First-principles data

According to PBEsol on rescaled r²SCAN geometries, a free-standing 0.98 nm diameter [100] nanowire of TaP (I41md) (16 atoms per repeat, as Ta8P8, 300 K, current along the wire) (remark: not checked against measurements) has a ballistic conductance of 2.20 G₀, a ballistic conductance per unit area of 0.228 ×10¹⁵ S/m², a ballistic conductance per unit area normalised by its bulk value of 4.47, a relative conductivity σ/σ$_{bulk}$ (constant-τ approximation, same τ for both) of 1.39 and a relative contribution of the majority spin channel to the total ballistic conductance of 74 %. At the r²SCAN molecular dynamics level, a recoil event initiated on the oxygen sublattice of Al$_{2}$O$_{3}$ (corundum structure, bonded to 4 Al, 190-atom cell at 0 K, kicked along [0.96 -1 0.04 0.74], 29° from pointing at a bonded neighbour, on a line that passes 0.8 Å from the O atom 2.6 Å ahead) shows a largest single-atom E$_{kin}$ excluding the struck atom, following a recoil of 11.9 eV of 2.8 eV, a largest single-atom E$_{kin}$ excluding the struck atom, following a recoil of 17.2 eV of 4.1 eV, a largest single-atom E$_{kin}$ excluding the struck atom, following a recoil of 20.6 eV of 4.9 eV, a largest single-atom E$_{kin}$ excluding the struck atom, following a recoil of 24.8 eV of 5.8 eV, a largest single-atom E$_{kin}$ excluding the struck atom, following a recoil of 29.7 eV of 6.8 eV and a largest single-atom E$_{kin}$ excluding the struck atom, following a recoil of 35.7 eV of 7.9 eV. At the LAK on r²SCAN geometries level, an O atom (bonded to 2 In, 1 Ga and 1 Zn; 3.77 Å from the defect) at interstitial H (charge -1; as H on metal; nearest metals Zn at 1.8 Å, In at 1.9 Å, Zn at 2.7 Å, Ga at 2.7 Å and In at 2.8 Å) in InGaZnO$_{4}$ (amorphous, low density, 5.24 g/cm³) (remark: such values missed their lab check; a learned potential made the glass; usually not the lowest form at this charge; includes a lasting rearrangement of the glass) shows a ¹⁷O C_Q of -2.08 MHz. According to optB88-vdW//rev-vdW-DF2, NH$_{3}$(ads) on Ru(10$\bar{1}$1) (remark: the same calculation in rev-vdW-DF2 missed its lab check) has an E$_{ad}$ (negative = bound) of -1.22 eV. At the HSE06 (partly with r²SCAN force constants) + T-matrix and Boltzmann transport level, Cd on Si's site in 4H-SiC (P63mc) (4H polytype, hexagonal (h) Si site, charge -2, no free-carrier scattering, 1e20 defects/cm³) (remark: the same calculation in r2SCAN missed its lab check on dopants that give free carriers; from a small supercell, whose images affect the defect strongly) shows a mean rate of pure mass-difference scattering of phonons by defects at 2 THz of 0.82 ns⁻¹, a mean rate of pure mass-difference scattering of phonons by defects at 3 THz of 6.2 ns⁻¹, a mean rate of pure mass-difference scattering of phonons by defects at 4 THz of 40 ns⁻¹, a mean rate of pure mass-difference scattering of phonons by defects at 6 THz of 350 ns⁻¹, a mean rate of pure mass-difference scattering of phonons by defects at 8 THz of 82 ns⁻¹ and a mean rate of pure mass-difference scattering of phonons by defects at 12 THz of 65 ns⁻¹. According to HSE06, a vacancy–Ge defect pair (Va$_{Ga}$–Ge$_{Ga}$) in wurtzite GaN (P6$_{3}$mc, no. 186) (charge -1, spin 1/2, about Cs symmetry, nucleus: Ga with 4 N at 1.95 to 1.96 Å, 2.94 Å from the atom with the most spin) (remark: the isotropic part lacks core polarization) has an isotropic hyperfine parameter a(⁶⁹Ga) of -7.23 MHz and a ⁶⁹Ga anisotropic hyperfine parameter b (A∥ = a + 2b) of 0.31 MHz. At the PBE0-D3(BJ) level, the gas-phase reaction InH2(CF3) → InH + CHF3 (remark: not checked against measurements) shows an enthalpy of reaction at 298 K of -31.6 kJ/mol and a ΔrS(298 K, 1 bar) of 111 J/(mol K). At the rev-vdW-DF2 level, tailed-C7 adsorbed on Mo(110) (tailed-C7: a ring of six bare carbon atoms with a seventh on it) (remark: this method missed its lab check) shows an energy of formation from CH$_{4}$(g) and H$_{2}$(g) of 8.64 eV.